formula, space group, theory, G_Hill [GPa], E_Hill [GPa], Poisson's ratio (Hill), longitudinal wave velocity of the polycrystalline aggregate [km s⁻¹], isotropic aggregate V_S [km s⁻¹], elastic-constant Debye temperature T_D [K]
Ru2PtPdNi4, Pmm2, MACE-MPA-0 (machine-learned potential), 92.74, 245.0, 0.321, 5.454, 2.802, 397.6